According to vdW-DF, the (11-20) surface of InAlO3 (R3c) (5.2 Å film) has a calculated band gap of 1.71 eV.
At the PBE0 level, monoclinic Hf1 Ni3 Sn3 Ti1 Zr1 (No. 8) shows a calculated band gap of 1.26 eV.
According to GGA-PBE, the orthorhombic Ta1 W1(010) surface (No. 65) (9.2 Å film) has a calculated band gap of 0.00 eV.
According to r²SCAN, rock-salt ZnTe (Fm-3m) has a calculated band gap of 0.00 eV. As measured, ZnTe (zincblende, F-43m) has a band gap of 2.28 eV (300 K).